Calculated properties

| Compound | Symmetry | System | Method | Remark | Result |
|---|---|---|---|---|---|
| ScMn3Rh3P4 | No. 187 | - | OFR2 | - | net spin moment 0.30 μ_B/atom |
| (001) TaRh2 surface | No. 63 | t_film = 5.8 Å | HISS | doubtful: it includes the strain energy of another functional's geometry | specific surface energy 2.80 J m⁻² |
| Hf2SSe3 | P3m1 | neutral S vacancy, 24-atom cell, from the pure elements | GGA-PBEsol | doubtful: it includes the strain energy of another functional's geometry | E_form 4.18 eV |
| ScSbSe2Te | No. 8 | 2D sheet, 2 monolayers | HSE06+D3 | - | mean nearest-neighbour (NN) spacing 2.736 angstrom; separation of the outermost nuclei along the surface normal 16.86 angstrom; mean interlayer distance 9.955 angstrom |